DFT results

GeTi₂VO₈ (Cmm2); HSE03; calculated HOMO-LUMO gap 2.340 eV; maximum local spin moment 0.970 μ_B
Na6PbO5 (I4mm); PBE0; calculated HOMO-LUMO gap 3.172 eV
SnC (P63mc), neutral Sn vacancy (site 1 of 2), 32-atom cell; HSEsol (remark: doubtful: the moment doesn't fit the electron count, so bands are partly filled on this k-mesh); calculated HOMO-LUMO gap 0.000 eV; M_tot per cell 1.498 μ_B; maximum local spin moment 0.402 μ_B
cubic BaZrO3 (Pm-3m), neutral O vacancy, 40-atom cell; HSE06 (remark: doubtful: the step to a band edge, which was taken from another method's bands, may not hold here); calculated HOMO-LUMO gap 0.425 eV
InAl₂AsSb₂ (I4̄m2), neutral In self-interstitial (Inᵢ), 30 atoms per supercell; LDA; calculated HOMO-LUMO gap 0.000 eV
RhCo₃Si₄ (R3), +1.6% biaxial strain in the (0001) plane ({111} of the parent cubic lattice); GGA-PBEsol; calculated HOMO-LUMO gap 0.000 eV
Mo4S3Se5 (P3m1), neutral S interstitial, 36-atom cell; LDA; calculated HOMO-LUMO gap 0.027 eV
PdTe₂ (Pa3̄), neutral Pd vacancy defect (Vac_Pd), 24 atoms per supercell; WC; calculated HOMO-LUMO gap 0.000 eV
Sn₃Se₂Te (Immm); GGA-PBE; calculated HOMO-LUMO gap 0.000 eV
Sb₄Te₅Se (P1); SCAN; calculated HOMO-LUMO gap 0.136 eV
ReO3-type WO₃, neutral W vacancy defect (Vac_W), 32 atoms per supercell; SCAN; calculated HOMO-LUMO gap 0.000 eV
6H-SiC, neutral C vacancy defect (Vac_C) (site 3 of 3), 48 atoms per supercell; PBE0@PBE (remark: doubtful: the step to a band edge, which was taken from another method's bands, may not hold here); calculated HOMO-LUMO gap 0.816 eV